With PBEsol on r2SCAN geometries, we obtain for a primary knock-on carbon atom in C in Fd-3m (bonded to 4 C, 184-atom cell at 0 K, kicked along [-1 -0.32 -0.49], 54° from pointing at a bonded neighbour, on a line that passes 0.4 Å from the C atom 2.9 Å ahead, one trajectory after a recoil of 42.8 eV) (remark: not checked against measurements; run without spin, though a magnetic state lies lower) a total formation energy of the relaxed residual defects of 19.63 eV.

With DFT-r2SCAN, we obtain for a primary knock-on germanium atom in ordered Si0.5Ge0.5 in F-43m (bonded to 4 Si, 144-atom cell at 0 K, kicked about 3° off [-1-1-1], 3° from pointing at a bonded neighbour, on a line that passes 0.1 Å from the Si atom 2.4 Å ahead, one trajectory after a recoil of 11.9 eV) (remark: not checked against measurements) a total formation energy of the relaxed residual defects of 7.41 eV.

Calculations on a recoiling N atom in Si3N4 (β-Si3N4 structure, off the threefold axes, bonded to 3 Si, 182-atom cell at 0 K, kicked along [-0.5 1 -0.5 -0.02], 62° from pointing at a bonded neighbour, on a line that passes 0.0 Å from the N atom 4.8 Å ahead, one trajectory after a recoil of 29.7 eV) with PBEsol on r2SCAN geometries (remark: not checked against measurements) yield a total formation energy of the relaxed residual defects of 9.16 eV.

Calculations on a recoiling O atom in Al2O3 (corundum structure, bonded to 4 Al, 190-atom cell at 0 K, kicked about 3° off the line of one of its bonds, towards that neighbour, 3° from pointing at a bonded neighbour, 120° from the c axis, on a line that passes 0.1 Å from the Al atom 1.9 Å ahead, one trajectory after a recoil of 42.8 eV) with DFT-r2SCAN (remark: not checked against measurements) yield a total formation energy of the relaxed residual defects of 6.00 eV.